At the transition-state theory on r2SCAN+rVV10 level, tetrakis(dimethylamido)hafnium adsorbed on chlorinated (-111) face of monoclinic-phase HfO<sub>2</sub> with 2.3 singly coordinated and 6.9 bridging Cl ligands per nm² (1.31 nm² cell, gas at 10 Pa) (remark: not checked against measurements; includes the strain of a crowded layer) shows a log10 of the equilibrium fractional coverage by the intact molecule, ignoring reactions (250 °C) of -9.2.
At the transition-state theory on optB88-vdW//r2SCAN+rVV10 level, bis(ethylbenzene)molybdenum adsorbed on a full inhibitor layer of butanethiol (bound by BuSH → C4H9S* + ½ H2; 6.1 per nm²) on clean W(110) surface (1.48 nm² cell, gas at 10 Pa) (remark: not checked against measurements; a structure isn't fully relaxed; with estimated vibrations) shows a log10 of the equilibrium fractional coverage by the intact molecule, ignoring reactions (250 °C) of -8.0.
At the transition-state theory on r2SCAN+rVV10 level, H2 adsorbed on Cu2O(100) with 5.6 bridging OH per nm² (a model of copper's native oxide), carrying the product of O-H* + Mo(MeCp)(CO)2(NO) → O-Mo(CO)2(NO)* + MeCpH (1.43 nm² cell, gas at 10 Pa) (remark: not checked against measurements) shows a log10 of the equilibrium fractional coverage by the intact molecule, ignoring reactions (250 °C) of -10.1.
At the transition-state theory on r2SCAN+rVV10 level, bis(ethylcyclopentadienyl)ruthenium adsorbed on amorphous Si<sub>3</sub>N<sub>4</sub> slab terminated by F (4.3 per nm²) and NH (4.3 per nm²) (1.16 nm² cell, gas at 10 Pa) (remark: not checked against measurements; crowded by its periodic images; one patch of a glass that a learned potential made; the slab has a lower form) shows a log10 of the equilibrium fractional coverage by the intact molecule, ignoring reactions (250 °C) of -5.9.
At the transition-state theory on rev-vdW-DF2//r2SCAN+rVV10 level, bis(ethylcyclopentadienyl)ruthenium adsorbed on a full inhibitor layer of (dimethylamino)trimethylsilane (bound by SiMe3(NMe2) → SiC3H9* + C2H6N*; 1.1 per nm²) on molybdenum (110) surface with an ordered (2×1) oxygen adlayer in three-fold hollows at half-monolayer coverage (1.82 nm² cell, gas at 10 Pa) (remark: not checked against measurements; with estimated vibrations) shows a log10 of the equilibrium fractional coverage by the intact molecule, ignoring reactions (250 °C) of -7.6.
According to transition-state theory on r2SCAN+rVV10, tricarbonyl(trimethylenemethane)ruthenium adsorbed on a full inhibitor layer of 1,3-diisopropylimidazol-2-ylidene (bound by IiPr → C9H15N2* + ½ H2; 1.7 per nm²), less one molecule per cell, on clean (100)-oriented TiN surface (1.78 nm² cell, gas at 10 Pa) (remark: not checked against measurements; with estimated vibrations) has a log10 of the equilibrium fractional coverage by the intact molecule, ignoring reactions (250 °C) of -1.6.
At the transition-state theory on ωB97M-V//r2SCAN+rVV10 level, HfCl4 adsorbed on a full inhibitor layer of butylphosphonic acid (bound by BuPO3H2 + OH* → PC4H10O3* + H2O; 1.4 per nm²), less one molecule per cell, on amorphous WO<sub>3</sub> with 4.1 OH/nm² (model of the native oxide on W) (1.46 nm² cell, gas at 10 Pa) (remark: not checked against measurements; one patch of a glass that a learned potential made; with estimated vibrations) shows a log10 of the equilibrium fractional coverage by the intact molecule, ignoring reactions (250 °C) of -1.4.
According to transition-state theory on HSE06-D3(BJ)//r2SCAN+rVV10, MoO2Cl2 adsorbed on a full inhibitor layer of (dimethylamino)trimethylsilane (bound by SiMe3(NMe2) + H* → SiC3H9* + C2H7N; 3.3 per nm²), less one molecule per cell, on Si<sub>0.5</sub>Ge<sub>0.5</sub>(100) carrying OH on the Si and H on the Ge of each dimer, alternately on either side of the row (1.22 nm² cell, gas at 10 Pa) (remark: not checked against measurements; one random arrangement of the alloy; with estimated vibrations) has a log10 of the equilibrium fractional coverage by the intact molecule, ignoring reactions (400 °C) of -6.8.
At the transition-state theory on ωB97M-V//r2SCAN+rVV10 level, H2O adsorbed on a full inhibitor layer of acetic acid (bound by AcOH + OH* → C2H3O2* + H2O; 4.1 per nm²) on amorphous MoO<sub>3</sub> slab with a surface OH density of 4.1 per nm², modeling the native oxide on molybdenum (1.46 nm² cell, gas at 10 Pa) (remark: r2SCAN+rVV10 missed its lab check on layers' densities and losses; one patch of a glass that a learned potential made) shows a log10 of the equilibrium fractional coverage by the intact molecule, ignoring reactions (250 °C) of -7.3.
At the transition-state theory on rev-vdW-DF2//r2SCAN+rVV10 level, HfCl4 adsorbed on a full inhibitor layer of phenol (bound by phenol + OH* → C6H5O* + H2O; 4.1 per nm²) on amorphous SiO<sub>2</sub> with 4.1 OH/nm² (1.45 nm² cell, gas at 10 Pa) (remark: not checked against measurements; one patch of a glass that a learned potential made; the slab has a lower form; with estimated vibrations) shows a log10 of the equilibrium fractional coverage by the intact molecule, ignoring reactions (250 °C) of -9.0.
At the transition-state theory on optB88-vdW//r2SCAN+rVV10 level, (cyclopentadienyl)tris(dimethylamido)hafnium adsorbed on a full inhibitor layer of benzenethiol (bound by PhSH → C6H5S* + ½ H2; 1.9 per nm²), less one molecule per cell, on clean Ru(0001) surface (1.57 nm² cell, gas at 10 Pa) (remark: not checked against measurements; the inhibitors move aside, over an unknown barrier; with estimated vibrations) shows a log10 of the equilibrium fractional coverage by the intact molecule, ignoring reactions (250 °C) of -3.9.
According to transition-state theory on optB88-vdW//r2SCAN+rVV10, bis(acetylacetonato)dicarbonylruthenium adsorbed on OH-covered wurtzite CoO(0001) (5.7 bridging OH/nm²) as a model for the native oxide on Co (1.40 nm² cell, gas at 10 Pa) (remark: not checked against measurements; a lower, reacted state exists; this method nearly closes the oxide's gap) has a log10 of the equilibrium fractional coverage by the intact molecule, ignoring reactions (250 °C) of -5.0.
At the transition-state theory on rev-vdW-DF2//r2SCAN+rVV10 level, H2 adsorbed on a-Al<sub>2</sub>O<sub>3</sub> (7.2 OH/nm²) bearing O-Co(CO)<sub>2</sub>* formed by O-H* + CpCo(CO)2 → O-Co(CO)<sub>2</sub>* + CpH (1.11 nm² cell, gas at 10 Pa) (remark: not checked against measurements; one patch of a glass that a learned potential made; the slab has a lower form) shows a log10 of the equilibrium fractional coverage by the intact molecule, ignoring reactions (250 °C) of -8.4.
According to transition-state theory on optB88-vdW//r2SCAN+rVV10, MoCl5 adsorbed on a full inhibitor layer of (dimethylamino)trimethylsilane (bound by SiMe3(NMe2) → SiC5H14N* + ½ H2; 1.9 per nm²), less one molecule per cell, on bare Cu(110) (1.08 nm² cell, gas at 10 Pa) (remark: not checked against measurements; the inhibitors move aside, over an unknown barrier; with estimated vibrations) has a log10 of the equilibrium fractional coverage by the intact molecule, ignoring reactions (400 °C) of 0.0.
According to transition-state theory on r2SCAN+rVV10, MoO2Cl2 adsorbed on a full inhibitor layer of butanal (bound by butanal → C4H7O* + ½ H2; 5.4 per nm²) on clean Pt(111) surface (1.67 nm² cell, gas at 10 Pa) (remark: not checked against measurements; the reference layer relaxed to a lower form; with estimated vibrations) has a log10 of the equilibrium fractional coverage by the intact molecule, ignoring reactions (400 °C) of -10.3.
According to transition-state theory on r2SCAN+rVV10, MoO2Cl2 adsorbed on a full inhibitor layer of aniline (bound by aniline → C6H6N* + ½ H2; 3.0 per nm²), less one molecule per cell, on clean Rh(111) surface (0.99 nm² cell, gas at 10 Pa) (remark: not checked against measurements; r2SCAN+rVV10's magnetism here may be an artefact; with estimated vibrations) has a log10 of the equilibrium fractional coverage by the intact molecule, ignoring reactions (400 °C) of 0.0.
According to transition-state theory on r2SCAN+rVV10, H2 adsorbed on amorphous Ta2O5 with 4.7 OH per nm², carrying the product of O-H* + Mo(NtBu)2(NMe2)2 → O-Mo(NtBu)2(NMe2)* + HNMe2 (1.27 nm² cell, gas at 10 Pa) (remark: not checked against measurements; one patch of a glass that a learned potential made; the reference surface relaxed to a lower form; the slab has a lower form) has a log10 of the equilibrium fractional coverage by the intact molecule, ignoring reactions (250 °C) of -7.8.
According to transition-state theory on HSE06-D3(BJ)//r2SCAN+rVV10, MoF6 adsorbed on amorphous InGaZnO<sub>4</sub> with 6.9 OH/nm² (1.16 nm² cell, gas at 10 Pa) (remark: not checked against measurements; a lower, reacted state exists; includes a rearrangement of the surface; one patch of a glass that a learned potential made; the slab has a lower form) has a log10 of the equilibrium fractional coverage by the intact molecule, ignoring reactions (250 °C) of 0.0.
According to transition-state theory on HSE06-D3(BJ)//r2SCAN+rVV10, (1,3-cyclohexadiene)(p-cymene)ruthenium adsorbed on hydroxylated monoclinic ZrO2(-111), with 4.5 bridging OH per nm² (1.33 nm² cell, gas at 10 Pa) (remark: not checked against measurements) has a log10 of the equilibrium fractional coverage by the intact molecule, ignoring reactions (250 °C) of -1.6.
At the transition-state theory on rev-vdW-DF2//r2SCAN+rVV10 level, tetrakis(dimethylamido)hafnium adsorbed on a full inhibitor layer of butanal (bound by butanal → C4H7O* + ½ H2; 6.1 per nm²), less one molecule per cell, on clean Co(0001) surface (1.47 nm² cell, gas at 10 Pa) (remark: not checked against measurements; the reference layer relaxed to a lower form; with estimated vibrations) shows a log10 of the equilibrium fractional coverage by the intact molecule, ignoring reactions (250 °C) of -10.7.
At the transition-state theory on rev-vdW-DF2//r2SCAN+rVV10 level, MoOCl4 adsorbed on Si(100)-(2×1):Cl with one Cl per dimer atom (1.18 nm² cell, gas at 10 Pa) (remark: not checked against measurements) shows a log10 of the equilibrium fractional coverage by the intact molecule, ignoring reactions (250 °C) of -9.7.
At the transition-state theory on HSE06-D3(BJ)//r2SCAN+rVV10 level, (1-ethyl-1,4-cyclohexadiene)(ethylbenzene)ruthenium adsorbed on amorphous Si<sub>2</sub>N<sub>2</sub>O substrate exposing 1.7 NH<sub>2</sub>, 3.4 OH and 3.4 NH sites per square nanometer (1.18 nm² cell, gas at 10 Pa) (remark: not checked against measurements; one patch of a glass that a learned potential made; the slab has a lower form) shows a log10 of the equilibrium fractional coverage by the intact molecule, ignoring reactions (250 °C) of -4.8.
At the transition-state theory on optB88-vdW//r2SCAN+rVV10 level, HfCl4 adsorbed on a full inhibitor layer of aniline (bound by aniline → aniline*; 1.3 per nm²), less one molecule per cell, on clean Ir(111) surface (1.59 nm² cell, gas at 10 Pa) (remark: not checked against measurements; a better pose may have been missed; with estimated vibrations) shows a log10 of the equilibrium fractional coverage by the intact molecule, ignoring reactions (250 °C) of 0.0.